First-principles data

r2SCAN meta-GGA run on Cu3Nb2O8 [P-1] finished: energy gain of noncollinear order over the lowest collinear state = 0.0 meV per magnetic atom, energy gain of noncollinear order at fixed geometry = 0.0 meV per magnetic atom, noncoplanar energy gain ΔE vs. the lowest collinear or coplanar spin arrangement = 0.0 meV per magnetic atom, E(trial's own order) − E(lowest order found, collinear or not) = 0.9 meV per magnetic atom, net magnetisation per magnetic atom with non-collinear spins allowed = 0.00 μ_B, μ₀M (noncollinearity allowed) = 0.00 T
r2SCAN meta-GGA run on hexagonal NbFeB [P-62m] finished: energy gain of noncollinear order over the lowest collinear state = 16.3 meV per magnetic atom, energy gain of noncollinear order at fixed geometry = 16.5 meV per magnetic atom, noncoplanar energy gain ΔE vs. the lowest collinear or coplanar spin arrangement = 0.0 meV per magnetic atom, E(trial's own order) − E(lowest order found, collinear or not) = 19.5 meV per magnetic atom, angle between the nearest non-collinear spins = 120 degrees, net magnetisation per magnetic atom with non-collinear spins allowed = 0.00 μ_B
r²SCAN+U run on rhombohedral CaVO2 [R-3m] finished: energy gain of noncollinear order over the lowest collinear state = 6.9 meV per magnetic atom, energy gain of noncollinear order at fixed geometry = 13.9 meV per magnetic atom, noncoplanar energy gain ΔE vs. the lowest collinear or coplanar spin arrangement = 0.0 meV per magnetic atom, E(trial's own order) − E(lowest order found, collinear or not) = 6.9 meV per magnetic atom, angle between the nearest non-collinear spins = 120 degrees, net magnetisation per magnetic atom with non-collinear spins allowed = 0.00 μ_B